{"compound": "CoNiBe2", "space_group": "P4/mmm", "method": "r2SCAN+rVV10", "bulk modulus B0 [GPa]": 210}
{"compound": "Zn3AsP", "space_group": "#142", "method": "r2SCAN+rVV10", "bulk modulus B0 [GPa]": 70}
{"compound": "Sr2HfSi2O8", "space_group": "#166", "method": "hybrid DFT (HSE06)", "calculated min. direct gap [eV]": 5.08}
{"compound": "ZrTa2Nb5", "space_group": "#139", "method": "DFT (PBEsol)", "shear modulus [GPa]": 35, "elastic modulus (E) [GPa]": 100}